Relaxed structures from a DFT study of Hf(NMe2)4 adsorbed on bare amorphous HfO2

They can include metastable forms and reference structures, such as a clean host or a free molecule. Learned potentials proposed many of the starting structures, and made any amorphous part.

A slab (C8H30Hf29N4O59), relaxed in r2SCAN+rVV10 with the first 49 atoms held:
130
Lattice="11.0452 0 0 -0.3012 10.8186 0 0 0 35" pbc="T T F"
H 3.936 6.808 5
O 4.146 7.473 5.655
H 0.503 1.544 6.021
H 2.618 3.776 6.006
O 1.034 0.885 6.479
O 1.971 3.436 6.627
H 6.892 8.544 6.691
O 1.544 9.102 6.869
O 9.528 8.735 7.066
Hf 3.057 7.979 7.209
H 4.377 10.627 7.22
O 2.018 6.307 7.3
O 4.565 9.685 7.311
O 6.901 8.257 7.61
Hf -0.088 9.996 7.559
O 10.165 4.413 7.75
Hf 2.333 1.742 7.914
O 4.261 1.958 7.916
Hf 1.026 4.792 7.981
H 6.879 6.044 7.958
O 9.872 0.572 8.287
O 6.962 5.309 8.578
O 7.571 2.533 8.751
Hf 8.725 8.243 8.782
O 1.72 0.124 8.932
Hf 5.617 9.168 9.042
O 1.548 3.061 9.13
Hf 8.717 4.309 9.109
O 3.958 7.954 9.117
Hf 5.618 2.347 9.356
O 9.403 6.454 9.389
O 10.53 9.066 9.431
O 5.564 0.263 9.567
Hf 8.797 1.012 9.78
O 7.66 9.826 9.836
O 0.983 5.385 9.872
O 5.046 4.194 9.951
O 6.887 7.56 9.973
O 9.74 2.813 10.215
Hf 6.206 5.764 10.69
O 1.466 8.172 10.661
Hf 0.733 10.249 10.7
Hf -0.152 6.857 10.828
Hf 0.517 3.438 10.92
O 7.726 4.499 10.956
O 4.279 2.079 11.061
O 6.846 1.814 11.203
Hf 3.387 7.977 11.179
O 5.192 9.052 11.168
O 9.941 0.148 11.283
O 0.968 1.486 11.342
O 4.137 6.128 11.348
O 2.826 10.234 11.543
O 10.286 5.047 11.576
Hf 5.099 0.274 11.659
Hf 3.936 3.957 11.737
Hf 7.38 8.706 11.734
O 9.423 8.078 11.831
O 1.988 4.174 12.174
O 6.751 6.881 12.422
O 6.688 10.425 12.54
Hf 7.383 3.101 12.661
O 5.701 4.422 12.681
O 0.5 9.877 12.745
O 0.481 6.864 12.873
Hf 10.732 1.031 12.977
O -0.083 3.108 13.209
O 3.086 8.165 13.23
O 8.742 1.662 13.375
Hf 10.356 5.114 13.542
O 4.532 0.145 13.611
O 3.719 3.042 13.619
O 8.374 4.676 13.679
Hf 10.258 8.539 13.766
O 7.983 8.636 13.908
Hf 2.311 10.202 13.89
O 1.521 1.195 13.987
Hf 1.835 3.2 14.206
Hf 7.572 6.489 14.199
Hf 7.729 10.727 14.2
O 6.279 2.506 14.298
Hf 2.019 6.819 14.261
O 9.746 10.43 14.426
O 9.58 6.75 14.62
O 0.935 5.049 14.692
O 3.503 5.533 14.719
Hf 5.018 4.225 14.828
O 1.089 8.503 14.908
Hf 5.112 1.064 15.38
O 6.326 5.665 15.396
O 6.809 0.055 15.638
O 3.2 0.191 15.718
H 10.379 2.944 15.935
H 0.05 1.311 16.069
O 4.358 2.857 16.185
N 1.427 2.902 16.405
C 0.069 2.321 16.478
H 0.562 4.776 16.938
H 2.321 4.704 17.089
C 1.4 4.136 17.227
H 1.712 9.363 17.167
H 3.975 9.467 17.345
Hf 2.94 1.531 17.48
H 10.763 2.273 17.514
N 4.979 0.626 17.565
H 0.009 9.573 17.564
H 5.706 9.601 17.71
C 4.715 10.025 17.92
H 6.042 2.384 18.041
C 1.035 9.687 17.952
H 7.008 0.891 18.09
N 1.604 0.238 18.341
C 6.024 1.326 18.31
H 1.3 3.892 18.29
H 4.109 4.31 18.275
H 1.131 9.004 18.811
H 10.671 0.517 19.028
H 4.5 9.88 18.987
N 3.342 2.584 19.21
C 3.941 3.902 19.272
C 0.665 0.637 19.373
H 5.855 1.259 19.391
H 0.808 1.68 19.66
H 4.915 3.873 19.784
H 3.309 4.612 19.828
H 0.771 0.02 20.278
H 2.996 0.961 20.507
C 3.333 1.997 20.537
H 4.338 2.013 20.986
H 2.673 2.55 21.225

A slab (C8H30Hf29N4O59), relaxed in r2SCAN+rVV10 with the first 49 atoms held:
130
Lattice="11.0452 0 0 -0.3012 10.8186 0 0 0 35" pbc="T T F"
H 3.936 6.808 5
O 4.146 7.473 5.655
H 0.503 1.544 6.021
H 2.618 3.776 6.006
O 1.034 0.885 6.479
O 1.971 3.436 6.627
H 6.892 8.544 6.691
O 1.544 9.102 6.869
O 9.528 8.735 7.066
Hf 3.057 7.979 7.209
H 4.377 10.627 7.22
O 2.018 6.307 7.3
O 4.565 9.685 7.311
O 6.901 8.257 7.61
Hf -0.088 9.996 7.559
O 10.165 4.413 7.75
Hf 2.333 1.742 7.914
O 4.261 1.958 7.916
Hf 1.026 4.792 7.981
H 6.879 6.044 7.958
O 9.872 0.572 8.287
O 6.962 5.309 8.578
O 7.571 2.533 8.751
Hf 8.725 8.243 8.782
O 1.72 0.124 8.932
Hf 5.617 9.168 9.042
O 1.548 3.061 9.13
Hf 8.717 4.309 9.109
O 3.958 7.954 9.117
Hf 5.618 2.347 9.356
O 9.403 6.454 9.389
O 10.53 9.066 9.431
O 5.564 0.263 9.567
Hf 8.797 1.012 9.78
O 7.66 9.826 9.836
O 0.983 5.385 9.872
O 5.046 4.194 9.951
O 6.887 7.56 9.973
O 9.74 2.813 10.215
Hf 6.206 5.764 10.69
O 1.466 8.172 10.661
Hf 0.733 10.249 10.7
Hf -0.152 6.857 10.828
Hf 0.517 3.438 10.92
O 7.726 4.499 10.956
O 4.279 2.079 11.061
O 6.846 1.814 11.203
Hf 3.387 7.977 11.179
O 5.192 9.052 11.168
O 9.95 0.193 11.278
O 0.993 1.508 11.369
O 4.159 6.124 11.359
O 2.826 10.169 11.536
Hf 5.137 0.294 11.632
O 10.295 5.044 11.593
Hf 3.953 3.946 11.74
Hf 7.362 8.718 11.743
O 9.383 8.092 11.789
O 2.005 4.197 12.21
O 6.736 6.882 12.414
Hf 7.422 3.091 12.634
O 6.671 10.457 12.554
O 5.712 4.388 12.69
O 0.45 9.92 12.721
O 0.418 6.875 12.921
Hf 10.761 1.047 13.01
O -0.043 3.145 13.259
O 3.087 8.083 13.294
O 8.782 1.69 13.366
O 4.447 0.315 13.495
O 3.747 2.98 13.606
Hf 10.348 5.153 13.572
O 8.368 4.696 13.691
Hf 10.178 8.568 13.73
Hf 2.318 10.173 13.827
O 7.908 8.675 13.898
O 1.575 1.197 14.062
O 6.321 2.32 14.166
Hf 1.876 3.246 14.216
Hf 7.512 6.489 14.194
Hf 7.655 10.808 14.234
O 9.662 10.461 14.415
Hf 1.948 6.934 14.472
O 9.502 6.788 14.618
Hf 5.089 3.993 14.847
O 0.918 8.6 14.815
O 0.84 5.139 14.896
O 3.246 4.95 15.17
Hf 4.999 0.887 15.345
O 6.215 5.628 15.328
O 3.147 10.485 15.632
O 6.396 10.781 15.716
H 10.332 3.412 15.801
H 10.675 1.686 16.023
H 4.471 6.877 16.097
O 4.743 2.649 16.233
C 10.895 2.695 16.399
N 1.301 2.941 16.375
H 3.973 8.551 16.452
N 2.404 7.13 16.599
H 1.705 0.888 16.74
H 9.968 5.335 16.662
C 3.836 7.501 16.727
Hf 2.063 4.943 17.054
C 1.876 1.862 17.204
H 1.847 9.089 17.158
H 2.946 2.004 17.331
H 0.567 7.875 17.344
H 10.514 2.761 17.425
C 1.635 8.056 17.447
H 5.178 5.331 17.614
C 10.073 5.56 17.72
H 4.169 7.378 17.764
H 9.752 6.605 17.86
H 1.399 1.861 18.193
N 0.39 5.364 18.173
H 9.364 4.932 18.28
H 5.407 3.83 18.511
N 3.425 4.546 18.499
C 4.858 4.78 18.498
H 1.913 7.918 18.498
H 5.161 5.362 19.38
H 3.589 2.769 19.629
C 0.477 5.773 19.567
H 1.993 3.531 19.677
C 3.065 3.735 19.65
H 0.092 6.795 19.7
H 1.505 5.761 19.926
H -0.123 5.116 20.215
H 3.334 4.238 20.59

A slab (C8H30Hf29N4O59), relaxed in r2SCAN+rVV10 with the first 49 atoms held:
130
Lattice="11.0452 0 0 -0.3012 10.8186 0 0 0 35" pbc="T T F"
H 3.936 6.808 5
O 4.146 7.473 5.655
H 0.503 1.544 6.021
H 2.618 3.776 6.006
O 1.034 0.885 6.479
O 1.971 3.436 6.627
H 6.892 8.544 6.691
O 1.544 9.102 6.869
O 9.528 8.735 7.066
Hf 3.057 7.979 7.209
H 4.377 10.627 7.22
O 2.018 6.307 7.3
O 4.565 9.685 7.311
O 6.901 8.257 7.61
Hf -0.088 9.996 7.559
O 10.165 4.413 7.75
Hf 2.333 1.742 7.914
O 4.261 1.958 7.916
Hf 1.026 4.792 7.981
H 6.879 6.044 7.958
O 9.872 0.572 8.287
O 6.962 5.309 8.578
O 7.571 2.533 8.751
Hf 8.725 8.243 8.782
O 1.72 0.124 8.932
Hf 5.617 9.168 9.042
O 1.548 3.061 9.13
Hf 8.717 4.309 9.109
O 3.958 7.954 9.117
Hf 5.618 2.347 9.356
O 9.403 6.454 9.389
O 10.53 9.066 9.431
O 5.564 0.263 9.567
Hf 8.797 1.012 9.78
O 7.66 9.826 9.836
O 0.983 5.385 9.872
O 5.046 4.194 9.951
O 6.887 7.56 9.973
O 9.74 2.813 10.215
Hf 6.206 5.764 10.69
O 1.466 8.172 10.661
Hf 0.733 10.249 10.7
Hf -0.152 6.857 10.828
Hf 0.517 3.438 10.92
O 7.726 4.499 10.956
O 4.279 2.079 11.061
O 6.846 1.814 11.203
Hf 3.387 7.977 11.179
O 5.192 9.052 11.168
O 9.863 0.162 11.321
O 4.127 6.129 11.343
O 0.932 1.465 11.359
O 2.818 10.174 11.54
Hf 5.13 0.289 11.613
O 10.317 5.041 11.601
Hf 3.924 3.986 11.699
Hf 7.383 8.741 11.734
O 9.398 8.051 11.834
O 1.971 4.094 12.179
O 6.745 6.927 12.378
O 5.74 4.483 12.631
O 6.621 10.427 12.618
Hf 7.36 3.14 12.681
O 0.432 9.882 12.712
O 0.498 6.853 12.933
Hf 10.678 1.016 13.014
O 10.956 3.066 13.28
O 3.087 8.119 13.294
O 8.654 1.642 13.444
O 4.399 0.434 13.467
O 3.811 3.183 13.537
O 8.448 4.667 13.637
Hf 10.451 5.092 13.567
Hf 10.245 8.559 13.776
Hf 2.307 10.088 13.81
O 7.96 8.657 13.93
O 1.537 1.111 14.027
Hf 7.657 6.516 14.094
Hf 1.922 3.064 14.206
Hf 7.609 10.754 14.301
O 6.25 2.63 14.413
Hf 1.992 6.863 14.509
O 9.661 10.451 14.457
O 9.638 6.739 14.647
O 1.096 4.982 14.701
Hf 5.097 4.293 14.871
O 0.992 8.628 14.857
O 3.527 5.559 15.081
Hf 4.785 1.098 15.255
O 6.365 5.813 15.256
O 3.131 10.545 15.613
O 6.523 0.182 15.651
O 3.608 2.825 15.83
H 10.059 2.802 16.108
H 10.603 4.481 16.303
H 0.481 0.996 16.447
N 1.111 3.022 16.41
H 3.709 7.788 16.462
C 10.771 3.457 16.635
N 1.906 6.696 16.761
H 2.165 1.223 16.869
Hf 2.717 4.558 16.894
C 1.177 1.659 16.976
H -0.154 6.277 16.979
H 2.358 8.754 17.039
C 2.84 7.778 17.133
H 0.27 7.98 17.13
N 4.949 4.422 17.181
H 5.145 6.52 17.301
C 0.597 6.962 17.371
H 5.047 2.341 17.628
H 6.611 3.189 17.675
H 10.517 3.421 17.702
C 5.459 5.629 17.837
H 6.555 5.639 17.848
C 5.538 3.284 17.89
H 0.888 1.662 18.034
H 3.233 7.677 18.151
H 0.617 6.856 18.459
H 2.828 2.528 18.713
N 2.437 4.602 18.916
H 5.102 5.681 18.875
H 5.431 3.391 18.976
C 2.609 3.274 19.485
H 2.298 6.589 19.583
H 1.706 2.935 20.012
C 2.335 5.576 19.975
H 3.441 3.247 20.204
H 1.432 5.417 20.584
H 3.195 5.513 20.66
